1. H₃PO₄-induced splitting of Si(CH₃)(NH₂)₂-NHSiH₃ (SiCN model cluster) at its Si–N bond under aqueous conditions, 3 further explicit waters, etchant at 1 mol/L, associative path: r²SCAN-D4/SMD//B3LYP-D4 (remark: this method missed its lab check) Int3 adduct free energy vs. free reactants (25 °C) -27.2 kJ/mol, ΔG_TS4 relative to the sum of the isolated reactants (transfer of 2 H, T = 25 °C) -26.4 kJ/mol, Gibbs free energy change from the separated reactants to the fourth intermediate (an adduct) at 25 °C -47.0 kJ/mol, relative Gibbs energy of transition state 5 (Si–N scission, 25 °C, separated reactants = 0) -30.8 kJ/mol, ΔG(separated reactants → product complex) at 25 °C -95.0 kJ/mol
2. rearranged form of amorphous SiO2 with F, one impact of a neutral 35 eV Ar atom, incident along the normal, on a line that passes 0.56 Å from F 1.4 Å below the top and 0.92 Å from Si 2.3 Å below the top, slab at 0 K, depths below the host's highest atom, negative above it: r²SCAN molecular dynamics (remark: the total energy wasn't well conserved; one trajectory, not a mean; a learned potential made the glass) kinetic energy of the target slab 37.8 fs into the simulation 14.98 eV, kinetic energy of the target slab 53.8 fs into the simulation 15.17 eV, kinetic energy of the target slab 122.9 fs into the simulation 9.80 eV, kinetic energy of the target slab 211.4 fs into the simulation 8.10 eV, kinetic energy of the target slab 327.9 fs into the simulation 6.03 eV, kinetic energy of the target slab 453.9 fs into the simulation 4.60 eV
3. non-crystalline Hf₂Si₂O₅N₂, reaction Hf-N + HF → Hf-F + H-N of one molecule with one Hf-N bond, at one 2 Å bond picked as typical, with the attacked Hf bonded to 5 O and 1 N, and the leaving N to 2 Si and 1 Hf at angles of 100° and 139° to the bond, in the product: r²SCAN+rVV10 (remark: a learned potential made the glass; other bonds change too; the molecule splits at another bond first; the attacked bond doesn't fully break) Bader atomic charge Q of the attacked hafnium centre 2.59 e, Bader effective charge of the departing N atom -1.94 e, Bader charge q of the F from the incoming molecule -0.77 e, Bader charge q(H) of the transferred atom 0.47 e
4. amorphous In-Zn oxide (In:Zn = 5:1), In atom (bonded to 5 O at 2.09 to 2.26 Å), defect-free, quenched sample 2: r²SCAN with semicore states (remark: such values missed their lab check, which had only other elements; a learned potential made the glass) ¹¹⁵In C_Q 231 MHz